[r2SCAN on r2SCAN+rVV10 geometries] amorphous InGaZnO4 with 6.9 OH per nm², Ta atom (in Cl4Ta; bonded to 4 Cl, and to 2 O of the surface) of reacted TaCl5 (split into Cl4Ta (on In and O) and Cl (on Ga)), coverage 0.86 per nm² (remark: one small patch, and a learned potential made the glass; the surface is metastable, as it has a lower form; other products may be lower): Bader effective charge of tantalum in the ground state = 2.70 e, net Bader charge of the core-ionized tantalum atom, core-hole charge included = 2.45 e, change in adsorbate Bader electron population from the ground state to the core-hole state (overestimates electron transfer) = 0.52